{"compound": "P1 Si1 Zr1 (001) surface", "space_group": "P4/nmm", "system": "slab: large", "method": "learned potential, on a structure that it relaxed and DFT didn't", "machine-learning force field (MLFF) adsorption energy ΔE_ads of H at a geometry relaxed only with the MLFF [eV]": -0.63, "machine-learning force field (MLFF) adsorption energy ΔE_ads of S at a geometry relaxed only with the MLFF [eV]": -0.78, "adsorption energy of H relative to that of S from a machine-learned potential, on a structure relaxed with that potential rather than DFT [eV]": 0.15}
{"compound": "Bi4 Pb3 Pd3", "space_group": "Cmcm", "method": "r²SCAN+rVV10", "net magnetic moment μ [μ_B/atom]": 0.00}
{"compound": "O6 Sc2 Sr2 Y1", "space_group": "I4/mmm", "method": "r²SCAN", "bulk modulus B [GPa]": 129}
{"compound": "Ga1 Li1 O2", "space_group": "I4₁/amd", "method": "r²SCAN, averaged at 300 K, over all directions", "mean hole effective mass m_h* [m_0]": 1.77}
{"compound": "Mn11Ta4O21", "space_group": "P-3c1", "system": "(0001) surface", "method": "r²SCAN+U", "E_ad of H₂O on a metal(loid) cation [eV]": -0.84, "E_ad of NH₃ on a metal(loid) cation [eV]": -0.87, "relative energy of adsorption ΔE_ad(H₂O) − ΔE_ad(NH₃) at a surface metal or metalloid ion [eV]": 0.03}
{"compound": "Au1 In2 Pd1", "space_group": "Fm3̄m", "method": "r²SCAN", "bulk modulus B [GPa]": 111}
{"compound": "Ba1 Bi1 Sn2 (022̄1) surface", "space_group": "R3̄m", "method": "r²SCAN+rVV10", "surface energy [J m-2]": 0.58}
{"compound": "In1 N4 Nb1 Zn2", "space_group": "Pmn2₁", "method": "HSE", "calculated minimum direct energy gap [eV]": 3.37, "calculated fundamental gap including spin–orbit effects [eV]": 3.15}